LiCaSb [Pnma] was studied in diffusion Monte Carlo on cohesion (with LDA's fixed nodes, against r2SCAN), where its correction by diffusion Monte Carlo to the cohesive energy equals -0.07 eV per atom.